We ran AM05 on Cd2Si2SbPAs2 in C2 (remark: doubtful: it includes the strain energy of another functional's geometry) and found that its formation enthalpy is -0.07 eV/atom.

When Mn₂In₃ in P4/m, tetragonal (in the unit cell of Ti₂In₃) is calculated with GGA-PBEsol, the net magnetic moment μ is 1.34 Bohr magnetons per atom.

We ran LAK on HfIrSn in Pnma, orthorhombic (remark: doubtful: it includes the strain energy of another functional's geometry) and found that its E − E(P6̄2m) is 204.3 meV/atom.

When FeMnO₃ in P2₁/m, monoclinic (P = 12 GPa) is calculated with DFT-LDA, the density of states N(E) averaged over approximately EF ± 0.2 eV is 0.537 states/eV per atom, the spin polarization around the Fermi energy is -42.03 % and the maximum local spin moment is 3.608 μB.

We ran PET-OMat-S (machine-learned potential) on Hf₂CrMn₃ in R3̄m, rhombohedral (biaxial ε∥ = -1.2%, (101̄0) plane) and found that its E_strained − E_unstrained is 3.501 meV/atom and its ⟨σ∥⟩ (tension positive) is -3.318 GPa.

We ran r²SCAN on ZrV₃ in P4/nmm, tetragonal and found that its B0 is 134 GPa.

When La₂NiCdO₆ in R3̄, rhombohedral is calculated with r²SCAN, the calculated density is 7.139 g/cm^3, the average nearest-neighbor distance ⟨dNN⟩ is 2.022 Å, the lattice parameter a is 5.757 Å, the cell length c is 13.25 Å and the mean Cd-site bond distance (CN = 6) is 2.230 Å.

When Mg₃TeSe₂ in Immm, orthorhombic (biaxial ε∥ = -2%, (010) plane) is calculated with GGA-PBEsol, the volume per atom is 21.4 A^3/atom.

We ran r²SCAN on KLaSn2O6 in P4/mmm (+1.2% uniaxial strain along [100]) and found that its volume per atom is 13.5 A^3/atom.

When YRu in Pm-3m (-2.25% uniaxial strain along [111], other dimensions held) is calculated with GGA-PBEsol, the density of states N(E) averaged over approximately EF ± 0.2 eV is 0.827 states/eV per atom, the average band velocity magnitude at EF is 5.693 10⁵ m/s, the E_strained − E_unstrained is 5.501 meV/atom and the uniaxial stress (tension positive) is -4.216 GPa.

When Cs2SnF2I4 in I4/mmm is calculated with GGA-PBEsol, the formation enthalpy is -1.62 eV/atom.

When Co₂WSi₃ in P4̄m2, tetragonal (biaxial ε∥ = +1.6%, (001) plane) is calculated with HSE, the volume per atom is 13.5 A^3/atom.

When CrCoGe in P6̄2m, hexagonal is calculated with r²SCAN (remark: doubtful: it relaxed to a cell whose proportions differ from the given one's by over 8%), the formation enthalpy is -0.11 eV/atom.

We ran GGA-PBEsol on YNbGe in I4/mmm and found that its theoretical band-gap energy is 0.00 eV.

We ran DFT-LDA on BaAg₂TiTeS₂Se in P1, triclinic (remark: doubtful: it includes the strain energy of another functional's geometry) and found that its formation enthalpy is -1.01 eV/atom.

When Li3MgPt4Zn4 in Cm is calculated with GGA-PBEsol, the frequency of the lowest Γ-point optical mode (negative values denote imaginary frequencies) is 66.18 cm⁻¹.

We ran BLYP on InNi₄ in Immm, orthorhombic (nonmagnetic calculation) (remark: doubtful: it includes the strain energy of another functional's geometry) and found that its total energy relative to the FM-initialised calculation is 19.80 meV per Ni atom.

When Zr₃Co₂In₃ in P6̄2m, hexagonal is calculated with PBEsol+DMFT, the maximum long-time d-shell magnetic moment in the paramagnetic phase is 0.177 μB, the largest instantaneous d-shell magnetic moment is 1.467 μB and the QP mass enhancement is 1.202.

When Ni₃Cd in I4/mmm, tetragonal is calculated with SevenNet-l3i5 (machine-learned potential), the formation enthalpy is 0.11 eV/atom.

We ran r²SCAN on HfPd2Te3Se3 in P3m1 (on the lattice of PtPd2Te3Se3) and found that its average nearest-neighbor distance ⟨dNN⟩ is 2.636 Å and its mean Hf-site bond distance (CN = 6) is 2.767 Å.

We ran HSE on Ga2ScAl3N4P2 in Cm (+2% biaxial strain in the (001) plane, other dimensions held) and found that its theoretical band-gap energy is 0.73 eV.

We ran r²SCAN+D3(BJ) on antimony trisulfide (Sb₂S₃) in P2₁/m, monoclinic and found that its conduction-band effective mass is 0.31 m₀.

We ran r²SCAN+D3(BJ) on NbPt3Se6Te2 in P3m1 (remark: doubtful: it includes the strain energy of another functional's geometry) and found that its formation enthalpy is -0.51 eV/atom.

When SrLa₂Te₂F₄ in I4/mmm, tetragonal (uniaxial strain ε = -1% along [001]) is calculated with mTASK, the theoretical band-gap energy is 1.71 eV.